Calculated properties

formula, system, method, remark, ¹⁷O QCC (C_Q) [MHz]
InGaZnO₄ in a low-density amorphous state at 5.53 g/cm³, "O atom (bonded to 2 In and 2 Zn at 2.04 to 2.10 Å), pristine, quenched model 3", LAK on r²SCAN geometries, such values missed their lab check; a learned potential made the glass, 4.31